DFT results

Calculations on a neutral Cu-on-Co antisite in Y5Co2Cu (Fmmm) (32-atom cell, from the pure elements) with HSE (remark: doubtful: it includes the strain energy of another functional's geometry) yield a defect formation energy of -0.42 eV.